According to r²SCAN+rVV10, the band of the bend of SiH bonded to three Si (2 modes per cell) at the reacting site after the step SiH2Cl2(g) → SiHCl2* + H* (at an adatom and the nearest rest atom (bare Si and bare Si)) on clean Si(111)-2×2 with adatoms (slab model with a cell area of 1.5 nm²) (remark: not checked against measurements; the product may have lower forms) has an IIR per cell (E ⊥ surface) of 0.0 km/mol.
At the PBEsol level, the band of the Si-O stretch of OH bonded to Si (mixed with the Si-O stretch of O bonded to Hf and Si; the higher in wavenumber of 2 such; one mode per cell) at the reacting site after the step O-H* + O-HfBr3* → (O)2HfBr2* + HBr (earlier: HfBr4 binds at O-H and loses Br as HBr) on amorphous SiO2 with 4.1 OH/nm² (slab model with a cell area of 1.5 nm²) (remark: not checked against measurements; one small patch, and a learned potential made the glass; the product may have lower forms; rough, from few k-points) shows an infrared band strength per cell, summed over the two in-plane axes of 400 km/mol.
According to PBEsol, the band of the skeletal bend at N bonded to two C, Hf and Si (mixed with the skeletal bend at Si bonded to two C, N and O; one mode per cell) at the reacting site after the step SiMe2(NMe2)2 → SiMe2(NMe2)* + NMe2* on HfO2(-111) (monoclinic, clean surface) (slab model with a cell area of 1.3 nm²) (remark: not checked against measurements; the product may have lower forms; rough, from few k-points) has an infrared band strength per cell, summed over the two in-plane axes of 34 km/mol.
According to PBEsol, the band of the Mo-O stretch of O bonded to Ga and Mo (the higher in wavenumber of 2 such; one mode per cell) at the reacting site after the step O-MoO2Cl* + H2O → O-MoO2(OH)* + HCl (earlier: MoO2Cl2 binds at O-H and loses Cl as HCl) on amorphous InGaZnO4 with 6.9 OH/nm² (slab model with a cell area of 1.2 nm²) (remark: not checked against measurements; one small patch, and a learned potential made the glass; the product may have lower forms; rough, from few k-points) has an infrared band strength per cell, summed over the two in-plane axes of 130 km/mol.